* tetragonal Ga4PtRh3Sr2 in No. 115, zinc dopant on a gallium site (site 2 of 3), 1 in 16: GGA-PBEsol substitution energy 0.55 eV